DFT results

r2SCAN on r2SCAN+rVV10 geometries run on amorphous GeS2, one NH3 molecule, at one cell's lowest site, centred 1.3 Å from the nearest atom of the undisturbed glass, closest contact N to Ge 1.98 Å (remark: not checked against measurements; a learned potential made the glass) finished: dissolution energy (referenced to the free gas, negative if favorable) = -0.90 eV